PET-MAD-S 1.6 (machine-learned potential) predicts that LaScIr [P4/nmm, #129] (remark: doubtful: it relaxed to a cell whose proportions differ from the given one's by over 8%) has an elastic constant C44 of 1.56 GPa and a Poisson's ratio (Hill average) of 0.445.
HSE06 predicts that HfSnS2 [R-3m] (remark: without LO-TO splitting) has a top optical phonon of 351 cm⁻¹.
r2SCAN+D3(BJ) gives ordered Ba0.75Ca0.25S [P4/mmm, #123] a calculated band gap of 2.49 eV.
r2SCAN gives ordered BaZn2CdAl0.5Ga0.5 [Amm2, #38] (remark: without LO-TO splitting) a top optical phonon of 221 cm⁻¹.